| Crystal | Symmetry | Case | Functional | Remark | ΔE$_{f}$ [eV] |
|---|---|---|---|---|---|
| VTi$_{2}$O$_{6}$ | P4$_{2}$/mnm, #136 | neutral H in an interstitial position, 36-atom cell, from the pure elements | GAM | doubtful: it includes the strain energy of another functional's geometry | 1.47 |
| PdK$_{2}$F$_{4}$ | P4/mmm, #123 | neutral vacancy on the Pd sublattice, 28-atom cell, from the pure elements | SevenNet-l3i5 (machine-learned potential) | - | 2.56 |
| PbPtAsO$_{6}$ | P312, #149 | neutral O interstitial, 27-atom cell, from the pure elements | r2SCAN meta-GGA | - | 1.65 |
| RhPt2Cu8 | C2/m | neutral C interstitial, 33-atom cell, from the pure elements | r2SCAN meta-GGA | - | 1.81 |
| In7AlAs8 | R3m | neutral As vacancy (site 4 of 8), 48-atom cell, from the pure elements | r2SCAN meta-GGA | doubtful | 2.89 |
| Ga$_{9}$Cu$_{2}$Ca$_{3}$ | C2/m, #12 | neutral vacancy on the Ga sublattice (6-fold site), 28-atom cell, from the pure elements | AM05 | doubtful: it includes the strain energy of another functional's geometry | 1.30 |
| Ca2Zn4Ga3Si | P-4m2 | neutral Zn vacancy (site 3 of 3), 30-atom cell, from the pure elements | PET-OMat-S (machine-learned potential) | - | 0.32 |
| CuAg$_{5}$Sc$_{6}$ | Immm, #71 | neutral Ag-on-Sc antisite defect (next to 7 Ag, 1 Cu and 6 Sc), 24-atom cell, from the pure elements | GGA-PBEsol | - | 0.58 |
| Pd$_{9}$ZrHf$_{2}$ | P4/mmm, #123 | neutral H in an interstitial position, 24-atom cell, from the pure elements | r2SCAN meta-GGA | - | 0.69 |
| PtSc$_{3}$C | Imma, #74 | neutral vacancy on the Sc sublattice (15-fold site), 30-atom cell, from the pure elements | HSE06 hybrid DFT | doubtful: it includes the strain energy of another functional's geometry | 3.69 |
| Rh$_{2}$Ta | P6$_{3}$/mmc, #194 | neutral vacancy on the Rh sublattice (11-fold site), 36-atom cell, Rh-rich | MACE-MPA-0 (machine-learned potential) | - | 1.44 |
| InTe | Fm$\bar{3}$m, #225 | neutral In-on-Te antisite defect, 32-atom cell, In-rich | GGA-PBEsol | - | 0.14 |
| SnWMoS6 | - | neutral S vacancy (next to 1 Sn and 2 W) in a sheet, 27-atom cell, from the pure elements | vdW-DF2 | doubtful: it includes the strain energy of another functional's geometry | 2.50 |
| Zn$_{8}$Au$_{3}$La$_{3}$ | P$\bar{1}$, #2 | neutral Zn-on-La antisite defect (17-fold site), 28-atom cell, from the pure elements | HSE06 hybrid DFT | doubtful: it includes the strain energy of another functional's geometry | 2.43 |
| In$_{7}$Ag$_{4}$Au | Amm2, #38 | neutral Au-on-In antisite defect (10-fold site), 24-atom cell, from the pure elements | PET-MAD-S 1.6 (machine-learned potential) | - | -0.08 |
| PdCu | R-3m | neutral Cu vacancy, 32-atom cell, Pd-rich | GGA-PBEsol | - | 1.22 |